low-density a-InGaZnO4 (ρ = 5.24 g/cm³), O atom (bonded to 2 Ga and 1 Zn; 3.53 Å from the defect) at interstitial H (charge +1; as a hydroxyl; nearest metals Zn at 2.7 Å, Zn at 2.7 Å, Zn at 2.7 Å, Zn at 3.5 Å and In at 3.8 Å)
functional: r²SCAN
remark: not checked against measurements; a learned potential made the glass; without the cell's charged background, about 0.2 eV higher per unit of positive charge; with the core hole its sign may differ
initial-state O 1s core-level shift (CLS) from the mean O binding energy in the defect-free film: 0.56 eV
initial-state oxygen 1s core-electron binding energy minus that of the same atom without the defect: 0.22 eV